Computed values

With DFT-r2SCAN, we obtain for HfTi3Al2 (P-3m1) a modulus of elasticity in shear of 75.3 GPa, a tensile modulus of 187 GPa, a Poisson's ratio (μ) of 0.24, a density ρ of 6.02 g/cm^3, a hydrostatic bulk modulus of 120 GPa and a universal elastic anisotropy index of 0.08.
With r²SCAN+U, we obtain for cubic double perovskite Sr2CrNbO6 a modulus of elasticity in shear of 112 GPa, a tensile modulus of 278 GPa, a Poisson's ratio (μ) of 0.24, a density ρ of 5.63 g/cm^3, a hydrostatic bulk modulus of 180 GPa and a universal elastic anisotropy index of 0.06.
With DFT-r2SCAN, we obtain for UCo2P2 (P4/nmm) a modulus of elasticity in shear of 95.4 GPa, a tensile modulus of 243 GPa, a Poisson's ratio (μ) of 0.27, a density ρ of 9.97 g/cm^3, a hydrostatic bulk modulus of 179 GPa and a universal elastic anisotropy index of 0.13.
Calculations on Sr3MnSb2O9 (P-3m1) with r²SCAN+U yield a modulus of elasticity in shear of 75.1 GPa, a tensile modulus of 192 GPa, a Poisson's ratio (μ) of 0.28, a density ρ of 5.94 g/cm^3, a hydrostatic bulk modulus of 147 GPa and a universal elastic anisotropy index of 0.03.
With DFT-r2SCAN, we obtain for V5SiC2 (I4/mcm) a modulus of elasticity in shear of 184 GPa, a tensile modulus of 445 GPa, a Poisson's ratio (μ) of 0.21, a density ρ of 6.01 g/cm^3, a hydrostatic bulk modulus of 255 GPa and a universal elastic anisotropy index of 0.02.
With DFT-r2SCAN, we obtain for Ti5VGa6 (Immm) a modulus of elasticity in shear of 81.3 GPa, a tensile modulus of 200 GPa, a Poisson's ratio (μ) of 0.23, a density ρ of 6.44 g/cm^3, a hydrostatic bulk modulus of 122 GPa and a universal elastic anisotropy index of 0.64.
Calculations on Cu7Ge (Fm-3m) with DFT-r2SCAN yield a modulus of elasticity in shear of 47.8 GPa, a tensile modulus of 130 GPa, a Poisson's ratio (μ) of 0.36, a density ρ of 9.05 g/cm^3, a hydrostatic bulk modulus of 154 GPa and a universal elastic anisotropy index of 2.4.
With r²SCAN+rVV10, we obtain for Rb4Au6S5 (P-62c) a modulus of elasticity in shear of 8.6 GPa, a tensile modulus of 22.9 GPa, a Poisson's ratio (μ) of 0.33, a density ρ of 6.70 g/cm^3, a hydrostatic bulk modulus of 22.8 GPa and a universal elastic anisotropy index of 0.04.
With DFT-r2SCAN, we obtain for Y12Fe2In3 (I4/mmm) a modulus of elasticity in shear of 32.2 GPa, a tensile modulus of 79.5 GPa, a Poisson's ratio (μ) of 0.23, a density ρ of 5.27 g/cm^3, a hydrostatic bulk modulus of 49.9 GPa and a universal elastic anisotropy index of 0.20.
Calculations on HfTi2Ni4As4 (Pm) with DFT-r2SCAN yield a modulus of elasticity in shear of 70.8 GPa, a tensile modulus of 184 GPa, a Poisson's ratio (μ) of 0.30, a density ρ of 8.15 g/cm^3, a hydrostatic bulk modulus of 151 GPa and a universal elastic anisotropy index of 0.09.
Calculations on PbCu2(TeO3)2Cl2 (P2_1) with DFT-r2SCAN yield a modulus of elasticity in shear of 23.2 GPa, a tensile modulus of 59.7 GPa, a Poisson's ratio (μ) of 0.29, a density ρ of 5.73 g/cm^3, a hydrostatic bulk modulus of 46.8 GPa and a universal elastic anisotropy index of 1.0.
With DFT-r2SCAN, we obtain for BaCuAl2 (R3m) a modulus of elasticity in shear of 28.5 GPa, a tensile modulus of 71.6 GPa, a Poisson's ratio (μ) of 0.26, a density ρ of 4.24 g/cm^3, a hydrostatic bulk modulus of 48.3 GPa and a universal elastic anisotropy index of 0.81.
With DFT-r2SCAN, we obtain for LaCu4As2 (P4_2/mnm) a modulus of elasticity in shear of 30.0 GPa, a tensile modulus of 82.2 GPa, a Poisson's ratio (μ) of 0.37, a density ρ of 7.86 g/cm^3, a hydrostatic bulk modulus of 104 GPa and a universal elastic anisotropy index of 3.0.
With DFT-r2SCAN, we obtain for Sn3(PO4)F3 (R3) a modulus of elasticity in shear of 14.3 GPa, a tensile modulus of 34.0 GPa, a Poisson's ratio (μ) of 0.19, a density ρ of 4.41 g/cm^3, a hydrostatic bulk modulus of 17.2 GPa and a universal elastic anisotropy index of 1.2.
With DFT-r2SCAN, we obtain for Y2NbPd9 (P4/mmm) a modulus of elasticity in shear of 75.1 GPa, a tensile modulus of 195 GPa, a Poisson's ratio (μ) of 0.29, a density ρ of 10.3 g/cm^3, a hydrostatic bulk modulus of 158 GPa and a universal elastic anisotropy index of 0.17.
With DFT-r2SCAN, we obtain for Ca4LuO(BO3)3 (Cm) a modulus of elasticity in shear of 45.7 GPa, a tensile modulus of 121 GPa, a Poisson's ratio (μ) of 0.32, a density ρ of 3.99 g/cm^3, a hydrostatic bulk modulus of 112 GPa and a universal elastic anisotropy index of 0.54.
With DFT-r2SCAN, we obtain for La4Ni3Ge8 (Pmm2) a modulus of elasticity in shear of 52.5 GPa, a tensile modulus of 132 GPa, a Poisson's ratio (μ) of 0.25, a density ρ of 7.09 g/cm^3, a hydrostatic bulk modulus of 89.2 GPa and a universal elastic anisotropy index of 0.12.
With DFT-r2SCAN, we obtain for Sr2Zn2Al (Immm) a modulus of elasticity in shear of 20.9 GPa, a tensile modulus of 51.9 GPa, a Poisson's ratio (μ) of 0.24, a density ρ of 4.18 g/cm^3, a hydrostatic bulk modulus of 30.7 GPa and a universal elastic anisotropy index of 2.5.
With DFT-r2SCAN, we obtain for NiPd2As2 (Ibam) a modulus of elasticity in shear of 53.3 GPa, a tensile modulus of 142 GPa, a Poisson's ratio (μ) of 0.33, a density ρ of 9.12 g/cm^3, a hydrostatic bulk modulus of 138 GPa and a universal elastic anisotropy index of 0.30.
With DFT-r2SCAN, we obtain for Mg3Pd2CuIn3 (P-62m) a modulus of elasticity in shear of 34.8 GPa, a tensile modulus of 91.6 GPa, a Poisson's ratio (μ) of 0.32, a density ρ of 7.01 g/cm^3, a hydrostatic bulk modulus of 81.3 GPa and a universal elastic anisotropy index of 0.26.
With r²SCAN+rVV10, we obtain for ZrTi4Te8 (R-3m) a modulus of elasticity in shear of 33.1 GPa, a tensile modulus of 80.9 GPa, a Poisson's ratio (μ) of 0.22, a density ρ of 6.16 g/cm^3, a hydrostatic bulk modulus of 48.5 GPa and a universal elastic anisotropy index of 0.49.
With DFT-r2SCAN, we obtain for Ti6ZnSb2 (P-62m) a modulus of elasticity in shear of 64.1 GPa, a tensile modulus of 164 GPa, a Poisson's ratio (μ) of 0.28, a density ρ of 6.13 g/cm^3, a hydrostatic bulk modulus of 120 GPa and a universal elastic anisotropy index of 0.20.
Calculations on Sc3Zn2In4 (C2/m) with DFT-r2SCAN yield a modulus of elasticity in shear of 47.8 GPa, a tensile modulus of 119 GPa, a Poisson's ratio (μ) of 0.24, a density ρ of 6.45 g/cm^3, a hydrostatic bulk modulus of 75.1 GPa and a universal elastic anisotropy index of 0.11.
With DFT-r2SCAN, we obtain for Ti4FePd3 (P4/mmm) a modulus of elasticity in shear of 57.5 GPa, a tensile modulus of 153 GPa, a Poisson's ratio (μ) of 0.33, a density ρ of 7.86 g/cm^3, a hydrostatic bulk modulus of 151 GPa and a universal elastic anisotropy index of 0.70.